DFT results

| crystal | space group | case | functional | remark | result |
|---|---|---|---|---|---|
| Mg<sub>2</sub>Ac<sub>4</sub>Ni<sub>2</sub>O<sub>11</sub>N | Pm, #6 | far pair | r2SCAN | - | computed width of the largest electronic gap close to E<sub>F</sub> 0.483 eV; computed electronic gap between occupied and empty levels 0.483 eV |
| Sr2AuBi | Fm-3m | (110) surface, 5.6 Å film | PBEsol | - | EA 2.94 eV |
| MnFe<sub>4</sub> (001) surface | Fmmm, #69 | 9.9 Å film | LDA | - | work function 4.96 eV |
| In<sub>2</sub>SbBi | P-4m2, #115 | point defect Tl<sub>In</sub>, 1 in 16 | LDA | doubtful: it includes the strain energy of another functional's geometry | energy of substitution 0.48 eV |
| Hf2S2SeTe | Pm | Y substituting for Hf (next to 2 S, 2 Se and 2 Te), 1 in 8 | SevenNet-l3i5+D3(BJ) (machine-learned potential) | - | energy of substitution -0.43 eV |
| Ta2ReS5Se | Cm | sheet, 1 layer | r2SCAN+rVV10 | doubtful | work function 6.06 eV |
| Zr<sub>2</sub>AuAl<sub>2</sub> | P4/mbm, #127 | - | r2SCAN+SOC | - | DOS within ~0.2 eV of E<sub>F</sub> 0.318 states/eV per atom |
| Ag<sub>5</sub>In<sub>2</sub>Sn<sub>2</sub> (010) surface | P-1, #2 | 15.2 Å film | HSE06 | - | work function 4.06 eV |